{"compound": "single Co adatom on a defect-free, free-standing h-BN monolayer", "system": "at the transition state for passing through", "method": "r²SCAN+rVV10", "atom–sheet distance, measured from the sheet's mid-plane [Å]": 0.00, "Bader charge of Co [e]": 0.37, "Co magnetic moment (Hirshfeld) [μ_B]": 1.09, "total magnetic moment [μ_B]": 1, "minimum Co–N distance [Å]": 1.80, "minimum Co–B distance [Å]": 1.82}
{"compound": "near-interface N-Ga3 dangling bond for Al2O3 on GaN(0001)", "system": "1.1 Å into the GaN from interface 2, the N face, (000-1), of GaN against Al2O3, total charge +1, reaction: among the atoms of N-H + H on an anion, a step that breaks N-H and O-H and forms N-H, Al-O and O-H", "method": "HISS + transition-state theory with a kT/h prefactor", "remark": "one path at one site in one model; a more direct path may be much lower; the reactants have a lower arrangement; not checked against measurements", "log10(k_f/s⁻¹) with zero-point energy correction at 125 °C": 1.9, "log10(k_f/s⁻¹) with zero-point energy correction at 400 °C": 6.7}
{"compound": "amorphous SiO2 with a surface fluorine density of 4.1 nm⁻²", "system": "C atom (bonded to H and 2 C; one of 3 alike) of intact adsorbed pyridine, coverage 0.69 per nm²", "method": "r²SCAN on r²SCAN+rVV10 geometries", "remark": "one small patch, and a learned potential made the glass; the surface is metastable, as it has a lower form", "Bader charge on C in the ground state [e]": 0.03, "QTAIM charge of C in the presence of the core hole, including the hole's charge [e]": -1.24, "adsorbate's uptake of Bader electrons in response to core ionisation (overstates the charge transfer)": 0.09, "max–min spread in initial-state C 1s chemical shifts among like atoms [eV]": 0.35}
{"compound": "Mo", "space_group": "Im-3m", "system": "in shear on (123) along [11-1], other stresses relaxed", "method": "DFT (r2SCAN)", "volume strain ε_V under 1.4% applied shear strain [%]": 0.0, "volume strain ε_V under 3.5% applied shear strain [%]": 0.1, "volume strain ε_V under 7% applied shear strain [%]": 0.2, "volume strain ε_V under 10.5% applied shear strain [%]": 0.5, "volume strain ε_V under 14% applied shear strain [%]": 0.9, "volume strain ε_V under 17.5% applied shear strain [%]": 1.3}